Computed values

PBE0-D3(BJ)//ωB97X-D3(BJ) predicts that an intermediate minimum on the potential energy surface for the gas-phase ligand exchange Zr(CH3)2F2 + Al(CH3)3 → Zr(CH3)3F + Al(CH3)2F (singlet, with both the reactant and the product bonds) (remark: not checked against measurements) has a ΔH_298 with respect to the isolated reactants of -75.9 kJ mol⁻¹.

PW6B95-D3(BJ)//ωB97X-D3(BJ) gives the product complex of the gas-phase ligand exchange Ga(CH3)3 + Al(N(CH3)2)3 → Ga(N(CH3)2)(CH3)2 + Al(N(CH3)2)2(CH3) (spin-zero state) (remark: not checked against measurements) a ΔH_298 with respect to the isolated reactants of -189.3 kJ mol⁻¹.